Within PBE+D3(BJ), a neutral Pt-site vacancy (next to 4 S and 2 Se) in monoclinic Pt3S2Se4 (space group #12) (27-atom supercell, referenced to the pure elements) is found to have a formation energy of 3.08 eV. Within rVV10, a (001)-oriented surface of orthorhombic Ti3Sn (space group #63) (9.4 Å thick) is found to have a workfunction of 4.49 eV. I substituting for S in AlPS4 (space group I222) (25% I) was studied in rev-vdW-DF2 (remark: doubtful), where its total spin moment ms of the cell equals 0.159 Bohr magnetons and its largest local spin magnetic moment μ_spin equals 0.031 Bohr magnetons. rhombohedral FePdSi4 (space group #166) was studied in GGA-PBEsol, where its formation energy equals -0.38 eV per atom. A (11-20)-oriented surface of trigonal BeZn2S3 (space group #156) (7.3 Å thick) was studied in HSE06@PBE, where its computed energy band gap equals 4.15 eV. A (110)-oriented surface of tetragonal FeCoPtNi (space group #99) (7.3 Å thick) was studied in r2SCAN meta-GGA, where its total magnetic moment per atom equals 1.53 μB/atom. A 2D form of monoclinic MoSSe (space group #8) (2L) was studied in HSE06@PBE, where its E_vac − E_CBM equals 3.78 eV. Within GGA-PBEsol, trigonal NbSi3C4 (space group #156) is found to have a unit-cell edge length a of 3.142 Å and a c of 10.57 Å.